Q: What does DFT (PBEsol) give for V2CoSe4 [C2/m, monoclinic] (+1% axial strain in the [100] direction)?
A: The atomic volume is 16.2 Å³ per atom.

Q: What does DFT (PBEsol) give for rock-salt TiN [Fm-3m, cubic] (+0.75% (001) biaxial strain)?
A: The wavenumber of the lowest-lying optical phonon at the Brillouin zone centre (negative if imaginary) is 510.6 cm^-1.

Task: estimate the DFT-LDA result for Bi2SrBa3 [Immm, orthorhombic] (+0.75% (010) biaxial strain).
Answer: DOS near E_F (about ±0.2 eV) 0.362 states/eV per atom

As measured, AlN (P63mc) has a band gap of 6.1 eV (direct).
Q: What does HSE06 hybrid DFT give for B1 AlN?
A: The computed electronic band gap is 5.99 eV.

Task: estimate the DFT (PBE) result for α-WC.
Answer: DOS near E_F (about ±0.2 eV) 0.145 states/eV per atom

Q: What does PET-OMat-S (machine-learned potential) give for CuRuTi2 [P4mm, tetragonal]?
A: The atomic volume is 14.6 Å³ per atom.

Q: What does DFT-LDA give for SnPbZr2O6 [Pmm2]?
A: The hole conductivity effective mass (directional harmonic mean) is 0.530 m_e.

Task: estimate the rev-vdW-DF2 result for SnGeO3 [C2/m, monoclinic] (+1.5% equibiaxial strain in (001), other strain components zero).
Answer: electron band mass 0.45 m_e

Task: estimate the PET-OMat-S (machine-learned potential) result for TaIr2NiSi4 [Pm].
Answer: atomic volume 14.2 Å³ per atom

In experiments on NbFeB (P-62m), a = 6.015, c = 3.222 Å (ZrNiAl type (ordered Fe2P), X-ray diffraction).
Task: estimate the DFT (PBE) result for NbFeB [P-62m].
Answer: a-axis length 5.978 Å, c lattice constant 3.196 Å, volumetric mass density 8.035 g/cc and avg. NN distance r_NN 2.273 Å

Q: What does rev-vdW-DF2 give for ZnCdSe2 [P3m1, trigonal]?
A: The atomic volume is 26.5 Å³ per atom.

Q: What does AM05 give for ZrSF2 [P4/mmm, tetragonal]?
A: The atomic volume is 21.2 Å³ per atom.

Q: What does PET-OMat-S (machine-learned potential) give for Zr2Hf2N3 [R3m, rhombohedral] (+1.6% (0001) biaxial strain)?
A: The atomic volume is 13.9 Å³ per atom.

Task: estimate the DFT-LDA result for LiAsNF [R3m, rhombohedral] (remark: doubtful: it includes the strain energy of another functional's geometry).
Answer: formation energy from the elements -1.31 eV/atom

Task: estimate the DFT (PBEsol) result for spinel Rh2MnO4 (sheared by +6.75% between the [001] and [110] axes).
Answer: net magnetic moment μ 0.00 μ_B/atom

Task: estimate the DFT (PBE) result for Pt5Ni3 [Cmm2] (+2% biaxial strain in the (100) plane, other dimensions held).
Answer: avg. NN distance r_NN 2.674 Å, minimum first-shell distance around Ni 2.629 Å and longest Ni bond length in the first coordination shell 2.906 Å